Computed values

Q: What does PBEsol give for tetragonal Re5Ta4Ti (P4/mmm, #123) (lattice parameters set to TiTa4Mn5 values)?
A: The incompressibility is 498 GPa.